Simulation summary

| formula | symmetry | case | method | remark | ¹⁷O Fermi contact term [MHz] | ¹⁷O dipolar hyperfine coupling T (A∥ = a_iso + 2T) [MHz] | ¹⁷O quadrupole coupling constant [MHz] | Voronoi spin population of the atom [electrons] |
|---|---|---|---|---|---|---|---|---|
| monoclinic HfO2 | P21/c | Y on Hf's site next to interstitial Li, charge +1, spin 1/2, about C1 symmetry, nucleus: O with 3 Hf at 2.04 to 2.18 Å, 2.65 Å from the atom with the most spin | PBEsol on HSE06 geometries | a lower, rearranged state exists | -8.13 | -18.3 | -1.72 | 0.118 |